compound; symmetry; experiment; method; calculated energy gap [eV]
Nb₃Co₄B₇ (niobium cobalt boride); Cmcm, No. 63; -; DFT-r2SCAN; 0.00
intermetallic TiPt₁₂Ga₃; P4/mmm, No. 123; -; DFT-r2SCAN; 0.00
Na₃GaCr₂S₆ (sodium gallium chromium sulfide); C2/m, No. 12; -; DFT-HSE06; 2.86
GaSb (gallium antimonide); R3̄m, No. 166; GaSb (sphalerite, F-43m): band gap 0.72 eV; DFT-HSE06; 0.52
orthorhombic Ru₂Si₃; -; band gap 1.1 eV (300 K); DFT-HSE06; 1.09
BaSrPtO₄ (barium strontium platinum oxide); I4mm, No. 107; -; DFT-HSE06; 0.88
S₂Sb; C2/m, No. 12; -; DFT-HSE06; 1.35
Sn2Te5; C2/m; -; DFT-HSE06; 0.38
intermetallic NiPd₄Pt₄; I4/mmm, No. 139; -; DFT-HSE06; 0.00
K₂NaNpBr₆ (potassium sodium neptunium bromide); P2₁/c, No. 14; -; DFT-HSE06; 3.79
CsTl2MnBr5; I4/mcm; -; DFT-HSE06; 3.97
Sr₂ZnP₂ (strontium zinc phosphide); Ibam, No. 72; -; DFT-HSE06; 1.40
intermetallic BaCaMg₁₇; R3m, No. 160; -; DFT-r2SCAN; 0.00
C₁₀H₁₈O₆Zn; P2₁/c, No. 14; -; DFT-HSE06; 4.18
C₁₈H₁₆Cl₂; P1̄, No. 2; -; DFT-HSE06; 4.05
Ge₂Li₂NbOs₂V; P4̄m2, No. 115; -; DFT-HSE06; 0.69
O₆SbSrV; P3̄1c, No. 163; -; DFT-HSE06; 3.24
C₁₆H₁₀F₂N₂; P2₁/c, No. 14; -; DFT-HSE06; 3.26
Fr₂PdBr₅ (francium palladium bromide); P4/mmm, No. 123; -; DFT-HSE06; 1.08
Ag₂CrF₆ (silver chromium fluoride); P1̄, No. 2; -; DFT-HSE06; 1.45
CuMgMn3O8; Cm; -; r²SCAN+U; 0.62
intermetallic LaZn₂Sn₂; I4/mmm, No. 139; -; DFT-r2SCAN; 0.00
YSnS (yttrium tin sulfide); P4/nmm, No. 129; -; DFT-r2SCAN; 0.00
CaScP (calcium scandium phosphide); I4/mmm, No. 139; -; DFT-r2SCAN; 0.00